Relaxed structures from a DFT study of interstitial O at the Σ5 (210)[001] symmetric tilt grain boundary in diamond-cubic Si

They can include metastable forms and reference structures, such as a clean host or a free molecule. Learned potentials proposed many of the starting structures, and made any amorphous part.

A periodic cell (OSi144), relaxed in r2SCAN:
145
Lattice="8.1664 6.0868 0 -8.1664 6.0868 0 0 0 29.2771" pbc="T T T"
Si 2.723 2.884 -0.001
Si 0.002 8.971 0.002
Si -0.914 4.267 0.753
Si 4.531 4.266 0.76
Si 1.809 10.354 0.758
Si -7.695 6.148 1.109
Si -2.251 6.148 1.108
Si 3.192 6.147 1.107
Si 1.743 1.864 1.86
Si 4.463 7.95 1.856
Si -0.979 7.95 1.861
Si 0.365 3.626 2.575
Si -2.354 9.711 2.582
Si 3.091 9.712 2.579
Si -3.679 5.5 2.947
Si 1.763 5.499 2.943
Si 7.21 5.498 2.949
Si -5.036 7.302 3.645
Si 0.409 7.302 3.645
Si 5.848 7.299 3.64
Si -1.009 3.037 4.351
Si -3.723 9.124 4.364
Si 1.723 9.124 4.361
Si -2.36 4.902 4.828
Si 3.082 4.9 4.82
Si 0.366 10.986 4.829
Si -6.424 6.699 5.467
Si -0.98 6.7 5.467
Si 4.461 6.697 5.464
Si 0.373 2.419 6.132
Si -2.336 8.509 6.15
Si 3.108 8.509 6.147
Si 1.712 4.288 6.64
Si -3.716 4.292 6.664
Si -0.989 10.376 6.665
Si -5.085 6.094 7.312
Si 0.356 6.095 7.312
Si 5.799 6.087 7.306
Si -1.006 1.812 7.944
Si -3.716 7.895 7.961
Si 1.725 7.899 7.956
Si 3.078 3.667 8.44
Si -2.345 3.681 8.478
Si 0.379 9.766 8.482
Si 4.423 5.472 9.123
Si -6.435 5.497 9.155
Si -0.993 5.494 9.155
Si 0.331 1.195 9.782
Si -2.374 7.286 9.812
Si 3.078 7.287 9.789
Si 1.69 3.068 10.226
Si -3.751 3.081 10.257
Si -1.013 9.147 10.266
Si 5.766 4.845 10.95
Si -5.056 4.906 10.986
Si 0.394 4.888 10.975
Si 7.079 6.67 11.594
Si -3.698 6.704 11.707
Si 1.762 6.682 11.669
Si -2.392 2.498 12.039
Si 3.036 2.485 12.016
Si 0.38 8.56 12.035
Si -0.997 4.249 12.763
Si 4.42 4.223 12.797
Si 1.709 10.347 12.761
Si -7.916 5.969 13.417
Si 3.185 6.061 13.527
Si -2.234 6.063 13.551
Si 1.562 1.756 13.665
Si -0.878 7.94 13.874
Si 4.506 7.956 13.871
Si -0.042 3.224 14.637
O -5.443 7.189 14.638
Si -2.679 9.311 14.638
Si 2.723 9.367 14.638
Si -1.843 1.853 15.401
Si 0.94 7.956 15.405
Si -4.282 7.843 15.611
Si 2.261 6.061 15.748
Si 7.68 6.063 15.724
Si -2.971 5.969 15.859
Si 1.026 4.224 16.478
Si -4.43 4.26 16.515
Si -1.724 10.335 16.512
Si -3.1 2.474 17.241
Si -0.328 8.585 17.237
Si 2.41 2.485 17.259
Si -7.189 6.704 17.569
Si 3.684 6.683 17.606
Si -1.633 6.67 17.682
Si -0.32 4.845 18.326
Si -5.831 4.907 18.289
Si 5.052 4.888 18.301
Si -1.707 3.06 19.01
Si 3.756 3.069 19.049
Si 1.031 9.168 19.018
Si -0.346 1.199 19.463
Si -3.051 7.282 19.494
Si 2.369 7.287 19.487
Si -4.452 5.497 20.121
Si 6.439 5.494 20.12
Si 1.024 5.472 20.152
Si -3.099 3.679 20.794
Si 2.368 3.667 20.835
Si -0.375 9.768 20.798
Si 0.996 1.808 21.314
Si -1.714 7.899 21.332
Si 3.721 7.9 21.319
Si -5.801 6.094 21.964
Si -0.353 6.087 21.97
Si 5.09 6.095 21.964
Si -1.731 4.29 22.611
Si 3.735 4.289 22.635
Si 0.996 10.379 22.612
Si -0.384 2.422 23.126
Si -3.093 8.506 23.144
Si 2.338 8.509 23.129
Si -4.462 6.699 23.809
Si 0.985 6.697 23.812
Si 6.427 6.7 23.808
Si -3.085 4.899 24.447
Si -0.36 10.989 24.448
Si 2.365 4.901 24.456
Si 1.003 3.037 24.911
Si -1.711 9.123 24.925
Si 3.724 9.124 24.915
Si -5.85 7.303 25.631
Si -0.401 7.3 25.635
Si 5.038 7.302 25.63
Si -7.207 5.5 26.328
Si -1.763 5.498 26.327
Si 3.684 5.499 26.333
Si -0.365 3.624 26.693
Si -3.085 9.713 26.701
Si 2.356 9.712 26.696
Si -1.74 1.863 27.415
Si 0.984 7.95 27.42
Si -4.462 7.951 27.416
Si -3.19 6.148 28.167
Si 2.255 6.147 28.169
Si 7.698 6.148 28.168
Si -4.529 4.267 28.518
Si 0.916 4.266 28.515
Si -1.806 10.354 28.523
Si -2.722 2.884 29.274

A periodic cell (OSi144), relaxed in r2SCAN:
145
Lattice="8.1664 6.0868 0 -8.1664 6.0868 0 0 0 29.2771" pbc="T T T"
Si -0.821 4.598 0.739
Si 4.624 4.598 0.738
Si 1.9 10.686 0.744
Si -7.6 6.483 1.087
Si -2.156 6.481 1.089
Si 3.29 6.482 1.085
Si 1.844 2.195 1.84
Si -0.878 8.279 1.842
Si 4.566 8.28 1.841
Si -4.974 3.956 2.562
Si 0.471 3.958 2.558
Si -2.249 10.044 2.555
Si -3.572 5.826 2.932
Si 1.873 5.829 2.927
Si 7.317 5.829 2.93
Si -4.926 7.632 3.623
Si 0.517 7.631 3.625
Si 5.962 7.633 3.625
Si -0.886 3.365 4.343
Si -3.606 9.45 4.338
Si 1.834 9.45 4.347
Si -2.244 5.226 4.81
Si 3.208 5.227 4.798
Si 0.478 11.315 4.808
Si -6.304 7.023 5.448
Si -0.862 7.021 5.45
Si 4.584 7.024 5.45
Si 0.51 2.749 6.124
Si -2.217 8.836 6.123
Si 3.227 8.834 6.13
Si -3.59 4.612 6.649
Si 1.868 4.61 6.634
Si -0.869 10.701 6.646
Si -4.957 6.418 7.289
Si 0.499 6.406 7.277
Si 5.928 6.416 7.293
Si -0.867 2.132 7.935
Si -3.589 8.222 7.936
Si 1.85 8.215 7.939
Si -2.215 3.993 8.461
Si 3.227 4.004 8.462
Si 0.509 10.089 8.456
Si -6.301 5.812 9.13
Si -0.828 5.79 9.118
Si 4.59 5.81 9.142
Si -2.188 7.596 9.729
Si 0.485 1.523 9.771
Si 3.193 7.593 9.778
Si -3.615 3.367 10.238
Si 1.827 3.39 10.244
Si -0.881 9.483 10.242
Si -4.917 5.199 10.948
Si 0.5 5.194 10.99
Si 5.976 5.227 10.977
Si -3.517 6.996 11.572
Si -0.828 0.949 11.663
Si 1.866 6.992 11.663
Si 3.314 2.766 11.903
Si -2.278 2.793 12.045
Si 0.481 8.871 12.018
Si -1.01 4.641 12.725
Si 4.573 4.559 12.749
Si 1.854 10.627 12.733
Si -7.573 6.341 13.492
Si 3.26 6.336 13.521
Si -2.205 6.441 13.489
Si 2.181 1.959 13.72
Si 4.592 8.223 13.858
Si -0.805 8.273 13.851
O 1.221 3.214 14.126
Si -2.603 9.649 14.617
Si 2.817 9.64 14.614
Si -0.182 3.806 14.728
Si -1.788 2.187 15.405
Si -4.353 8.217 15.396
Si 1.001 8.281 15.385
Si -0.37 0.341 15.711
Si 2.305 6.385 15.746
Si -3.041 6.352 15.762
Si -4.385 4.583 16.482
Si -1.654 10.706 16.47
Si 0.977 4.654 16.571
Si 2.395 2.835 17.131
Si -3.054 2.807 17.237
Si -0.289 8.932 17.201
Si 1.028 0.963 17.57
Si -1.668 7.05 17.608
Si 3.72 7.028 17.598
Si -5.783 5.242 18.262
Si 5.102 5.235 18.26
Si -0.348 5.265 18.378
Si 3.759 3.418 18.941
Si -1.67 3.416 19.006
Si 1.067 9.51 18.992
Si -3.042 7.652 19.448
Si -0.304 1.553 19.451
Si 2.407 7.637 19.477
Si -4.406 5.842 20.093
Si 6.48 5.841 20.091
Si 1.042 5.852 20.168
Si -3.059 4.028 20.787
Si 2.401 4.022 20.765
Si -0.33 10.119 20.773
Si 1.048 2.16 21.291
Si 3.765 8.248 21.306
Si -1.683 8.255 21.29
Si -5.75 6.443 21.938
Si 5.139 6.442 21.938
Si -0.321 6.456 21.976
Si -1.679 4.638 22.597
Si 3.775 4.633 22.581
Si 1.048 10.726 22.586
Si -0.327 2.771 23.105
Si -3.047 8.858 23.111
Si 2.39 8.858 23.116
Si -4.404 7.043 23.782
Si 6.486 7.044 23.781
Si 1.035 7.051 23.805
Si -3.026 5.246 24.433
Si 2.421 5.245 24.419
Si -0.299 11.334 24.425
Si -4.379 3.381 24.896
Si 1.067 3.38 24.889
Si -1.652 9.468 24.893
Si -5.783 7.646 25.609
Si -0.341 7.649 25.627
Si 5.106 7.646 25.608
Si -7.136 5.84 26.305
Si -1.695 5.84 26.31
Si 3.752 5.838 26.3
Si -0.292 3.967 26.675
Si 5.153 3.968 26.676
Si 2.429 10.055 26.681
Si -1.663 2.201 27.393
Si -4.384 8.288 27.392
Si 1.06 8.29 27.402
Si -0.388 0.4 28.149
Si 2.336 6.486 28.147
Si -3.112 6.487 28.152
Si -4.445 4.602 28.5
Si 1.001 4.602 28.495
Si -1.721 10.688 28.496
Si -2.634 3.22 29.256
Si 2.811 3.22 29.255
Si 0.089 9.309 29.261

A periodic cell (OSi144), relaxed in r2SCAN:
145
Lattice="8.1664 6.0868 0 -8.1664 6.0868 0 0 0 29.2771" pbc="T T T"
Si -2.73 2.885 -0.001
Si -0.008 8.979 0.004
Si -0.92 4.264 0.756
Si 4.525 4.263 0.758
Si 1.801 10.355 0.762
Si -7.702 6.148 1.11
Si -2.258 6.146 1.102
Si 3.189 6.143 1.109
Si 1.74 1.861 1.857
Si -0.985 7.946 1.854
Si 4.461 7.944 1.859
Si 0.364 3.62 2.576
Si -2.358 9.705 2.578
Si 3.084 9.704 2.578
Si -3.685 5.49 2.938
Si 1.764 5.49 2.945
Si 7.207 5.49 2.949
Si -5.038 7.292 3.64
Si 0.406 7.293 3.631
Si 5.849 7.291 3.643
Si -1.002 3.025 4.356
Si -3.723 9.111 4.358
Si 1.718 9.11 4.358
Si -2.366 4.884 4.812
Si 3.086 4.886 4.823
Si 0.363 10.972 4.828
Si -0.988 6.683 5.439
Si -6.422 6.682 5.462
Si 4.465 6.681 5.466
Si 0.387 2.404 6.138
Si -2.334 8.491 6.138
Si 3.103 8.487 6.142
Si -3.718 4.269 6.647
Si 1.733 4.269 6.655
Si -0.99 10.357 6.664
Si -5.082 6.072 7.304
Si 0.348 6.069 7.269
Si 5.805 6.071 7.309
Si -0.993 1.789 7.947
Si -3.709 7.873 7.948
Si 1.707 7.862 7.938
Si -2.351 3.648 8.456
Si 3.11 3.648 8.466
Si 0.382 9.738 8.477
Si -6.429 5.468 9.145
Si -0.993 5.468 9.104
Si 4.458 5.46 9.149
Si 0.356 1.176 9.785
Si 3.037 7.232 9.775
Si -2.361 7.257 9.786
Si -3.792 3.017 10.199
Si 1.722 3.033 10.251
Si -1.007 9.118 10.263
Si 0.385 4.857 10.91
Si 5.839 4.849 10.976
Si -5.046 4.862 10.967
Si 1.728 6.643 11.682
Si -3.678 6.66 11.673
Si 7.188 6.658 11.657
Si -2.456 2.396 11.965
Si 3.088 2.446 12.042
Si 0.356 8.536 12.054
Si -1.095 4.168 12.579
Si 4.458 4.21 12.776
Si 1.731 10.309 12.754
Si -7.711 6.026 13.512
Si -2.249 5.991 13.511
Si 3.148 5.989 13.539
Si 4.468 7.88 13.835
Si 1.805 1.824 13.874
Si -0.908 7.874 13.883
Si -0.156 3.106 14.389
Si -2.717 9.275 14.635
Si 2.708 9.306 14.627
Si -1.874 1.75 15.328
Si -4.534 7.913 15.402
Si 0.921 7.922 15.413
O 0.029 4.314 15.478
Si -3.18 6.032 15.745
Si 7.679 6.01 15.734
Si 2.364 6.127 15.834
Si -4.462 4.24 16.488
Si -1.75 10.303 16.505
Si 1.094 4.418 16.732
Si -3.021 2.53 17.201
Si 2.339 2.482 17.214
Si -0.366 8.559 17.234
Si -7.233 6.695 17.579
Si -1.759 6.69 17.612
Si 3.762 6.768 17.649
Si -5.856 4.899 18.275
Si 5.043 4.896 18.298
Si -0.37 4.964 18.453
Si -1.687 3.1 19.016
Si 3.702 3.086 19.009
Si 0.998 9.169 19.013
Si -0.367 1.21 19.477
Si -3.098 7.311 19.477
Si 2.378 7.33 19.503
Si -4.477 5.508 20.108
Si 6.419 5.499 20.125
Si 1.008 5.557 20.231
Si -3.109 3.702 20.788
Si 2.331 3.695 20.815
Si -0.392 9.779 20.802
Si 0.979 1.825 21.317
Si -1.748 7.92 21.322
Si 3.716 7.931 21.339
Si -5.818 6.107 21.959
Si -0.375 6.139 22.025
Si 5.071 6.109 21.965
Si -1.74 4.312 22.61
Si 3.706 4.305 22.623
Si 0.98 10.393 22.614
Si -0.401 2.438 23.127
Si -3.119 8.525 23.138
Si 2.327 8.532 23.145
Si -4.477 6.711 23.804
Si 0.971 6.73 23.849
Si 6.412 6.712 23.808
Si -3.096 4.914 24.447
Si -0.375 11.002 24.45
Si 2.345 4.915 24.454
Si 0.989 3.049 24.912
Si -1.729 9.137 24.92
Si 3.716 9.14 24.924
Si -5.864 7.312 25.628
Si 5.025 7.312 25.632
Si -0.419 7.321 25.657
Si -7.219 5.509 26.329
Si -1.775 5.508 26.328
Si 3.67 5.508 26.331
Si -0.378 3.633 26.695
Si -3.099 9.722 26.698
Si 2.345 9.722 26.703
Si -1.75 1.87 27.416
Si -4.472 7.956 27.412
Si 0.975 7.96 27.43
Si -3.202 6.152 28.166
Si 2.245 6.152 28.172
Si 7.688 6.154 28.17
Si -4.538 4.271 28.524
Si 0.908 4.269 28.517
Si -1.814 10.358 28.519
Si 2.715 2.884 29.274

A periodic cell (OSi144), relaxed in r2SCAN:
145
Lattice="8.1664 6.0868 0 -8.1664 6.0868 0 0 0 29.2771" pbc="T T T"
Si -3.03 3.011 0.459
Si 2.417 3.006 0.46
Si -0.309 9.098 0.472
Si -1.214 4.385 1.219
Si 4.228 4.383 1.223
Si 1.504 10.477 1.228
Si 0.172 0.187 1.571
Si -2.546 6.27 1.566
Si 2.897 6.269 1.567
Si 1.453 1.983 2.323
Si -1.274 8.069 2.327
Si 4.174 8.068 2.319
Si 0.082 3.748 3.037
Si -2.643 9.834 3.041
Si 2.804 9.834 3.036
Si -3.96 5.616 3.406
Si 1.484 5.617 3.408
Si 6.927 5.616 3.41
Si -5.312 7.421 4.102
Si 0.131 7.422 4.1
Si 5.577 7.423 4.098
Si -1.272 3.153 4.821
Si 4.17 3.152 4.826
Si 1.449 9.241 4.816
Si -2.626 5.019 5.28
Si 2.817 5.018 5.283
Si 0.096 11.104 5.284
Si -6.687 6.811 5.926
Si -1.244 6.812 5.923
Si 4.203 6.812 5.921
Si 0.128 2.538 6.599
Si -2.595 8.624 6.603
Si 2.852 8.627 6.584
Si -3.971 4.403 7.115
Si 1.475 4.403 7.12
Si -1.245 10.488 7.121
Si -5.336 6.206 7.765
Si 0.108 6.208 7.759
Si 5.556 6.207 7.758
Si -1.242 1.921 8.41
Si -3.965 8.007 8.414
Si 1.483 8.012 8.387
Si -2.589 3.789 8.919
Si 2.858 3.789 8.927
Si 0.143 9.872 8.925
Si -6.672 5.597 9.609
Si -1.235 5.597 9.596
Si 4.22 5.597 9.599
Si 0.116 1.309 10.245
Si -2.609 7.393 10.248
Si 2.841 7.403 10.209
Si -3.971 3.173 10.704
Si 1.472 3.172 10.711
Si -1.241 9.251 10.708
Si -5.287 4.987 11.432
Si 0.148 4.992 11.414
Si 5.622 4.99 11.411
Si -3.927 6.787 12.13
Si 1.508 6.804 12.06
Si 6.965 6.798 12.126
Si -2.602 2.587 12.486
Si 2.846 2.575 12.486
Si 0.113 8.663 12.501
Si 4.242 4.325 13.185
Si -1.234 4.352 13.212
Si 1.489 10.426 13.219
Si 2.947 6.135 13.839
Si -2.513 6.142 13.987
Si -7.938 6.153 13.97
Si 1.565 1.953 14.315
Si -1.155 8.012 14.337
Si 4.269 8.018 14.294
Si -0.243 3.332 15.067
Si -2.968 9.408 15.076
Si 2.465 9.395 15.077
Si -2.043 1.944 15.792
Si -4.792 8.044 15.849
Si 0.695 7.978 15.848
Si 2.038 6.062 16.01
Si -3.479 6.147 16.207
Si 7.446 6.145 16.188
Si 0.712 4.364 16.943
Si -1.934 10.383 16.929
Si -4.754 4.332 16.954
Si -3.315 2.592 17.605
Si 2.069 2.592 17.665
Si 3.581 6.691 17.724
Si -0.594 8.62 17.677
Si 0.674 0.717 18.046
Si -2.067 6.806 18.059
Si 4.824 4.947 18.686
Si -6.155 4.987 18.754
Si -0.699 5.014 18.753
O 2.374 6.985 18.777
Si -2.022 3.179 19.446
Si 3.411 3.211 19.453
Si 0.591 9.356 19.544
Si -0.666 1.322 19.926
Si -3.411 7.422 19.935
Si 1.795 7.488 20.213
Si -4.786 5.618 20.576
Si 6.06 5.66 20.575
Si 0.544 5.588 20.7
Si -3.435 3.8 21.237
Si 2.01 3.82 21.254
Si -0.796 9.948 21.304
Si 0.67 1.942 21.77
Si -2.092 8.033 21.794
Si 3.365 8.059 21.84
Si -6.14 6.219 22.421
Si 4.721 6.239 22.427
Si -0.782 6.207 22.506
Si -2.117 4.39 23.101
Si 3.369 4.425 23.076
Si 0.638 10.522 23.084
Si -0.72 2.549 23.584
Si -3.461 8.642 23.604
Si 1.972 8.658 23.631
Si -4.809 6.822 24.274
Si 0.629 6.827 24.29
Si 6.085 6.829 24.263
Si -3.451 5.014 24.932
Si 2.019 5.031 24.913
Si -0.705 11.124 24.922
Si 0.667 3.163 25.372
Si 3.363 9.25 25.412
Si -2.055 9.252 25.378
Si -6.187 7.43 26.097
Si -0.746 7.432 26.111
Si 4.702 7.432 26.092
Si -7.542 5.628 26.8
Si -2.097 5.619 26.791
Si 3.353 5.624 26.788
Si -0.691 3.751 27.158
Si 4.755 3.754 27.162
Si 2.015 9.84 27.188
Si -2.064 1.988 27.875
Si -4.782 8.073 27.875
Si 0.651 8.07 27.894
Si -3.509 6.273 28.633
Si 1.938 6.272 28.633
Si 7.376 6.277 28.638
Si -4.843 4.393 28.99
Si 0.606 4.385 28.976
Si -2.118 10.475 28.982

A periodic cell (OSi144), relaxed in r2SCAN:
145
Lattice="8.1664 6.0868 0 -8.1664 6.0868 0 0 0 29.2771" pbc="T T T"
Si -1.709 2.433 0.181
Si -4.428 8.519 0.189
Si 1.017 8.518 0.191
Si -3.042 4.316 0.537
Si 2.402 4.315 0.534
Si -0.32 10.4 0.539
Si -7.211 6.114 1.287
Si -1.766 6.115 1.291
Si 3.679 6.114 1.288
Si -0.425 1.787 1.998
Si -3.142 7.875 2.01
Si 2.305 7.875 2.01
Si -4.462 3.66 2.378
Si 0.974 3.656 2.369
Si -1.74 9.745 2.381
Si -5.82 5.462 3.072
Si -0.372 5.462 3.075
Si 5.069 5.461 3.074
Si -4.504 7.279 3.793
Si 0.944 7.282 3.796
Si 6.387 7.284 3.786
Si 2.291 3.049 4.247
Si -3.135 3.06 4.256
Si -0.416 9.143 4.261
Si 3.668 4.842 4.881
Si -1.75 4.851 4.901
Si 0.964 10.942 4.896
Si -0.391 0.58 5.57
Si -3.11 6.659 5.575
Si 2.336 6.663 5.578
Si 0.967 2.441 6.106
Si -1.768 8.525 6.097
Si 3.682 8.536 6.093
Si -0.406 4.243 6.746
Si 4.993 4.224 6.721
Si 2.309 10.333 6.737
Si 6.339 6.038 7.328
Si -4.482 6.043 7.389
Si 0.966 6.04 7.392
Si 2.352 1.823 7.919
Si -0.392 7.898 7.908
Si 5.059 7.935 7.907
Si 3.71 3.631 8.614
Si -1.741 3.66 8.604
Si 0.956 9.716 8.567
Si -0.475 11.503 9.121
Si 2.324 5.424 9.228
Si -3.142 5.453 9.242
Si 0.838 1.153 9.569
Si -1.766 7.316 9.72
Si 3.665 7.291 9.677
Si -0.337 3.027 10.414
Si 2.333 9.086 10.393
Si -2.966 9.233 10.407
Si -4.468 4.769 11.097
Si 1.033 4.83 11.129
Si 6.492 4.943 11.088
Si -6.094 6.45 11.345
Si -0.395 6.693 11.486
Si 5.039 6.772 11.473
O -5.309 7.859 11.511
Si -1.743 2.429 12.198
Si 0.935 8.492 12.195
Si -4.247 8.8 12.308
Si -3.03 4.215 12.965
Si 2.474 4.36 13.03
Si -0.366 10.264 12.971
Si -7.196 6.037 13.322
Si -1.688 6.1 13.318
Si 3.757 6.252 13.333
Si -0.781 1.406 14.064
Si -3.455 7.52 14.09
Si 1.917 7.565 14.095
Si -5.315 6.147 14.775
Si 0.133 6.139 14.847
Si 5.567 6.149 14.848
Si -3.98 4.262 15.177
Si 1.48 4.267 15.206
Si -1.301 10.315 15.19
Si 0.199 2.448 15.916
Si -2.533 8.508 15.982
Si 2.9 8.563 15.956
Si -6.597 6.763 16.62
Si -1.148 6.758 16.679
Si 4.273 6.784 16.666
Si -2.559 4.892 17.027
Si 2.887 4.903 17.049
Si 0.153 10.984 17.01
Si -1.202 3.082 17.709
Si -3.94 9.171 17.74
Si 1.505 9.187 17.738
Si -5.256 7.342 18.43
Si 5.643 7.358 18.445
Si 0.21 7.351 18.458
Si -3.89 5.485 18.906
Si 1.559 5.486 18.925
Si 6.996 5.488 18.898
Si 0.172 3.685 19.543
Si -2.546 9.774 19.552
Si 2.893 9.78 19.557
Si 1.521 1.867 20.217
Si -1.195 7.96 20.232
Si 4.248 7.965 20.228
Si -7.991 6.09 20.743
Si -2.542 6.092 20.745
Si 2.909 6.093 20.756
Si -1.175 4.285 21.387
Si 4.274 4.285 21.395
Si 1.546 10.376 21.397
Si -2.543 2.483 22.04
Si 2.901 2.478 22.029
Si 0.181 8.568 22.043
Si -3.92 6.699 22.557
Si 1.526 6.7 22.562
Si 6.966 6.698 22.556
Si -5.275 4.887 23.238
Si 0.17 4.884 23.231
Si 5.615 4.884 23.238
Si -3.895 3.088 23.877
Si 1.551 3.085 23.869
Si -1.171 9.173 23.879
Si 0.194 1.22 24.338
Si -2.527 7.307 24.34
Si 2.918 7.309 24.345
Si -6.659 5.486 25.061
Si -1.213 5.484 25.057
Si 4.231 5.484 25.06
Si -2.568 3.679 25.756
Si 2.876 3.677 25.751
Si 0.154 9.766 25.758
Si -1.169 1.804 26.123
Si -3.891 7.891 26.125
Si 1.553 7.893 26.127
Si -5.263 6.127 26.843
Si 0.182 6.125 26.842
Si 5.626 6.125 26.843
Si -3.99 4.324 27.598
Si 1.455 4.322 27.594
Si -1.268 10.409 27.6
Si 0.119 2.439 27.944
Si -2.603 8.524 27.948
Si 2.84 8.527 27.949
Si -6.239 7.142 28.705
Si -0.794 7.14 28.706
Si 4.647 7.141 28.703

A periodic cell (OSi144), relaxed in r2SCAN:
145
Lattice="8.1664 6.0868 0 -8.1664 6.0868 0 0 0 29.2771" pbc="T T T"
Si -3.141 2.735 0.404
Si 2.304 2.734 0.41
Si -0.418 8.826 0.399
Si -1.33 4.114 1.165
Si 4.118 4.112 1.166
Si 1.393 10.204 1.159
Si -2.66 6.001 1.511
Si 2.789 5.999 1.506
Si 0.06 12.088 1.512
Si 1.335 1.713 2.271
Si -1.383 7.804 2.255
Si 4.06 7.8 2.265
Si -0.035 3.481 2.985
Si -2.753 9.565 2.984
Si 2.692 9.571 2.974
Si 1.375 5.35 3.342
Si -4.074 5.353 3.354
Si 6.813 5.351 3.355
Si 0.03 7.164 4.019
Si 5.461 7.159 4.046
Si -5.429 7.157 4.051
Si -1.392 2.893 4.771
Si -4.11 8.975 4.769
Si 1.336 8.985 4.755
Si -2.742 4.762 5.233
Si 2.704 4.758 5.22
Si -0.02 10.844 5.23
Si -1.344 6.561 5.831
Si -6.806 6.553 5.878
Si 4.082 6.555 5.87
Si 0.009 2.283 6.55
Si -2.697 8.355 6.536
Si 2.736 8.381 6.531
Si 1.361 4.15 7.056
Si -4.089 4.154 7.076
Si -1.366 10.231 7.065
Si -5.467 5.949 7.727
Si 0.007 5.982 7.663
Si 5.439 5.953 7.706
Si -4.06 7.734 8.347
Si 1.367 7.78 8.339
Si -1.367 1.674 8.36
Si 2.786 3.525 8.826
Si -2.683 3.563 8.877
Si -0.004 9.62 8.887
Si -1.342 5.395 9.486
Si 4.101 5.355 9.546
Si -6.824 5.348 9.572
Si 2.785 7.219 10.136
Si -0.034 1.067 10.208
Si -2.758 7.137 10.228
Si 1.398 2.902 10.582
Si -1.402 9.004 10.674
Si 4.1 9.065 10.669
Si 0.242 4.854 11.131
Si -5.462 4.732 11.408
Si 5.45 4.739 11.393
Si 1.482 6.635 11.986
Si -4.129 6.544 12.114
Si 6.802 6.544 12.101
Si -2.837 2.264 12.508
Si 2.639 2.34 12.466
Si -0.056 8.378 12.456
O -0.474 4.541 12.551
Si 4.042 4.083 13.178
Si 1.302 10.153 13.196
Si -1.644 3.986 13.517
Si 2.72 5.848 13.921
Si -2.827 5.892 14.049
Si 0.035 11.965 13.956
Si 1.32 1.712 14.3
Si -1.365 7.71 14.278
Si 4.051 7.704 14.326
Si -3.169 9.129 15.042
Si 2.257 9.12 15.067
Si -0.526 2.966 15.239
Si 0.44 7.739 15.817
Si -5.028 7.813 15.831
Si 5.848 7.657 15.891
Si 1.757 5.842 16.147
Si 7.245 5.823 16.181
Si -3.736 5.922 16.237
Si -4.95 4.059 16.938
Si -2.201 10.119 16.925
Si 0.492 4.071 16.997
Si 1.879 2.321 17.68
Si -0.838 8.362 17.652
Si 4.572 8.37 17.679
Si 0.489 0.429 18.022
Si -2.257 6.519 18.044
Si 3.176 6.493 18.011
Si 4.567 4.708 18.703
Si 1.832 10.792 18.725
Si -0.911 4.717 18.753
Si -2.208 2.878 19.446
Si 3.256 2.895 19.45
Si 0.52 8.969 19.435
Si -0.836 1.024 19.901
Si -3.564 7.118 19.923
Si 1.871 7.101 19.9
Si -4.943 5.314 20.544
Si 5.947 5.315 20.532
Si 0.488 5.319 20.561
Si -3.59 3.504 21.227
Si 1.858 3.513 21.223
Si -0.866 9.592 21.217
Si 0.518 1.641 21.735
Si -2.207 7.728 21.75
Si 3.233 7.721 21.731
Si -6.28 5.926 22.385
Si -0.84 5.928 22.401
Si 4.611 5.925 22.377
Si -2.204 4.12 23.031
Si 3.242 4.126 23.028
Si 0.519 10.209 23.023
Si -0.852 2.259 23.546
Si 1.866 8.343 23.543
Si -3.579 8.348 23.553
Si -4.928 6.533 24.223
Si 0.516 6.535 24.23
Si 5.962 6.533 24.217
Si -3.545 4.739 24.866
Si 1.902 4.742 24.865
Si -0.821 10.826 24.861
Si 0.548 2.876 25.323
Si -2.176 8.964 25.327
Si 3.268 8.961 25.319
Si -6.302 7.145 26.047
Si -0.859 7.147 26.049
Si 4.588 7.145 26.042
Si -2.209 5.34 26.739
Si 3.236 5.341 26.737
Si 0.512 11.427 26.736
Si -0.805 3.472 27.108
Si 4.637 3.472 27.109
Si 1.916 9.557 27.104
Si -2.177 1.708 27.82
Si -4.9 7.794 27.826
Si 0.546 7.793 27.823
Si -3.622 5.996 28.578
Si 1.824 5.996 28.576
Si 7.266 5.998 28.577
Si -4.953 4.111 28.918
Si 0.492 4.111 28.925
Si -2.231 10.2 28.921
